reaction MoBr2(CO)4(g) + e⁻ → MoBr2(CO)3(g) + CO⁺(g) + 2e⁻
functional: r2SCAN-D4//ωB97X-D3(BJ)
remark: not checked against measurements; a ground state's spin is unsure
thermochemical threshold at 0 K: 14.91 eV

unimolecular gas-phase decomposition of WF5(NH2) to WF5 + NH2
functional: r2SCAN-D4//ωB97X-D3(BJ)
remark: not checked against measurements
bond cleavage energy at 0 K: 3.54 eV

SiGe (F-43m) with N replacing 0.926% of the Si atoms (2.2×10²⁰ cm⁻³), neutral dopants arranged periodically in an ordered alloy, cell fixed to the undoped r2SCAN cell
functional: DFT-r2SCAN
remark: not checked against measurements
average linear lattice strain if the cell were allowed to relax: -0.143 %
dopant-induced linear strain normalized to dopant density: -6.60 Å3
computed bandgap variation arising from impurity-induced lattice strain alone: -0.007 eV

amorphous-phase InGaZnO4, In atom (with a share of the trapped electrons; neighbours O at 2.10, 2.10, 2.20, 2.29 and 2.42 Å; nearest metal Ga at 3.16 Å; 2.12 Å from the defect) at an O vacancy (charge 0; the missing O was bonded to 1 In, 1 Ga and 1 Zn; nearest metals Ga at 1.8 Å, In at 2.1 Å, Zn at 2.4 Å, Ga at 2.8 Å and Ga at 3.2 Å)
functional: HSE06 ΔSCF on r2SCAN geometries
remark: not checked against measurements; a learned potential made the glass; it may ionize in a larger cell
ΔBE(In 3d) relative to the In mean in the defect-free film: -0.65 eV

α-quartz silica (No. 154), Fe-on-Si substitution, total magnetization (μB): 5 for q = -1, 4 for q = -2
functional: HISS
generalised configuration coordinate offset ΔQ between the -1 and -2 charge states: 2.29 amu^½ Å
largest shift in atomic position between the relaxed -1 and -2 charge states: 0.20 Å

molybdenum (Mo) (No. 229), adsorbed atomic H on the (110) surface, stepped (5 4 -1) surface without reconstruction, 11.5 Å terraces, step edges parallel to [1-11], H atoms 8.1 Å apart along the step, each bound at the step to 2 terrace and 1 step-bottom Mo atoms
functional: DFT-PBEsol
remark: not checked against measurements; on a coarse k-mesh; may be a saddle
energy relative to the most stable step site: 0.12 eV

F at the coincidence interface of Rh(111) with N-terminated WC-type TaN(0001), one solute atom per 1.00 nm², matched at 16:13 surface cells, rotated by 13.9°, TaN strained by 1.5% and 1.5%
functional: RPBE
remark: the same calculation in r2SCAN missed its lab check; an idealized interface, with no sites tried inside the TaN; the fracture surfaces are metastable
change in Griffith work of interfacial separation per solute atom (Rice-Wang, negative if embrittling), solute on the rhodium fracture surface: -1.81 eV

Si-substituted rutile TiO2 (3 Si_Ti per 8-f.u. cell), one quasi-random cell, stress-free, space group C2/m, the ideal rutile cell's axes a ≤ b, single domain at 0 K and fixed strain
functional: DFT (LDA)
remark: the same calculation in r2SCAN+rVV10 missed its lab check; functionals give different space groups; undoped rutile TiO2 comes out much too soft
isotropic average of the static dielectric tensor: 44.6
static dielectric constant along a: 47.8
ε_b(0): 47.8
c-axis static dielectric constant: 38.1

gas-phase reaction Ir(allyl)(chd) → Ir(allyl) + chd, chd: 1,3-cyclohexadiene
functional: r2SCAN-D4//PBE0-D3(BJ)
remark: not checked against measurements
bond dissociation enthalpy (BDE) at 298 K: 327.3 kJ/mol

HfO2 with the monoclinic P21/c structure, Y acceptors on 6.25% of the cation sublattice, O-site vacancies (1.56%) providing charge compensation, σ = 0, single SQS configuration, Hf30Y2O63
functional: r2SCAN+rVV10
monoclinic angle β: 99.2 °
volume/cation: 34.61 Å3

reaction RuO* → Ru* + O* on Ru/Si-terminated CsCl-type RuSi(110)
functional: optB88-vdW//rev-vdW-DF2
remark: this method puts whole depositions too far uphill
energy change of the surface reaction, each species adsorbed on its own: -0.29 eV

bare W(110), surface W atom (bonded to 10 W, and to C of the adsorbate; level with the adsorbate-free surface's top heavy atom; one of 3 alike) beside intact adsorbed CO, coverage 0.88 per nm²
functional: PBEsol ΔSCF on r2SCAN+rVV10 geometries
remark: its lab check passed, but had no case like this
E_B(W 4f7/2) (E_F = 0, calibrated to one experimental line): 31.26 eV
W 4f7/2 binding energy shift relative to the substrate peak: -0.13 eV